DFT results

tetragonal Sr₂CuO₂ClI (I4mm, tetragonal) by HSE06 hybrid DFT (remark: doubtful: it includes the strain energy of another functional's geometry) => ΔH_f -2.0 eV per atom
trigonal In₄Ga₃BSb₈ (P3m1, trigonal) by DFT (PBEsol) => ΔH_f 0.1 eV per atom
monoclinic In₃GaBP₂As₃ (C2, monoclinic) by r2SCAN meta-GGA => ΔH_f -0.2 eV per atom
Al2O3 (Pbcn) by SCAN (remark: doubtful: it includes the strain energy of another functional's geometry) => ΔH_f -3.3 eV per atom; vs expt.: Al2O3 (rhombohedral, R-3c): formation enthalpy = -1675.7 kJ/mol (298 K)
monoclinic Rb₂O₄ICl (C2/m, monoclinic) by r2SCAN meta-GGA (remark: doubtful: two programs disagree under PBEsol) => ΔH_f -0.9 eV per atom
monoclinic CsHgBrI₂ (P2₁/m, monoclinic) by DFT (PBEsol) => ΔH_f -1.1 eV per atom
ScAlTe3 (R-3) by r2SCAN meta-GGA => ΔH_f -0.9 eV per atom
YPtAu2 (I4/mmm) by SOGGA (remark: doubtful: it includes the strain energy of another functional's geometry) => ΔH_f -0.7 eV per atom
orthorhombic AgAuSn₈ (C222, orthorhombic) by r2SCAN meta-GGA => ΔH_f 0.1 eV per atom
orthorhombic Sr₂Sc₂CuAgTe₆ (Amm2, orthorhombic) by SCAN+rVV10 (remark: doubtful: it includes the strain energy of another functional's geometry) => ΔH_f -1.2 eV per atom
La2AsSe (I41/amd) by rev-vdW-DF2 (remark: doubtful: it includes the strain energy of another functional's geometry) => ΔH_f -1.9 eV per atom
orthorhombic Ta₁₁Nb (Cmmm, orthorhombic) by HSE06 hybrid DFT (remark: doubtful: it includes the strain energy of another functional's geometry) => ΔH_f 0.0 eV per atom
hexagonal NbPtCu (P-6m2, hexagonal) by MACE-MPA-0 (machine-learned potential) => ΔH_f -0.4 eV per atom
Ti4AgZn (P4/mmm) by DFT (PBEsol) => ΔH_f -0.1 eV per atom
Co2Ge3Sn (Aem2) by r2SCAN meta-GGA => ΔH_f 0.0 eV per atom
tetragonal Zr₂TiO₆ (P4₂/mnm, tetragonal) by r2SCAN meta-GGA => ΔH_f -3.5 eV per atom
monoclinic ZnHg₄Se₂Te₃ (Cm, monoclinic) by DFT (PBEsol) => ΔH_f -0.2 eV per atom
orthorhombic Y₃Cu₂ (Cmmm, orthorhombic) by DFT (PBEsol) => ΔH_f -0.2 eV per atom
tetragonal CdZn₄Se₄Te (I-4m2, tetragonal) by r2SCAN meta-GGA => ΔH_f -0.8 eV per atom
Sr2PtAl (R3m) by MS-B86bl (remark: doubtful: it includes the strain energy of another functional's geometry) => ΔH_f -0.6 eV per atom
orthorhombic ScVO₄ (Cmcm, orthorhombic) by HSE06 hybrid DFT => ΔH_f -3.1 eV per atom
IrRuCo2Ni4Al8 (Fmm2) by DFT (PBEsol) => ΔH_f -0.7 eV per atom
Pb4SnGeBr12 (C2/m) by rVV10 => ΔH_f -1.1 eV per atom
orthorhombic Gd₂Pd₄Si₃Ge (Amm2, orthorhombic) by SevenNet-0 (machine-learned potential) => ΔH_f -0.9 eV per atom
In3Ga2AsSb4 (Imm2) by DFT-LDA (remark: doubtful: it includes the strain energy of another functional's geometry) => ΔH_f -0.1 eV per atom
rhombohedral Ir₄BiSb₃Se₄ (R3, rhombohedral) by PET-MAD-S 1.6 (machine-learned potential) => ΔH_f -0.5 eV per atom
tetragonal Fe₅CoNi₄ (P4/mmm, tetragonal) by DFT (PBEsol) => ΔH_f 0.0 eV per atom
monoclinic Ba₃ZnInGe₂ (C2/c, monoclinic) by DFT (PBEsol) => ΔH_f -0.5 eV per atom
YLuO3 (R3c) by SevenNet-0+D3(BJ) (machine-learned potential) => ΔH_f -3.7 eV per atom
monoclinic NaAg₃Al₂B₂S₈ (C2, monoclinic) by DFT (PBEsol) => ΔH_f -0.6 eV per atom
monoclinic Zr₈PdPt₇Sn₂Ge₂Si₄ (Cm, monoclinic) by PET-MAD-S 1.6 (machine-learned potential) => ΔH_f -1.1 eV per atom
orthorhombic TiMoSi (Pnma, orthorhombic) by PET-OMAD-S (machine-learned potential) => ΔH_f -0.7 eV per atom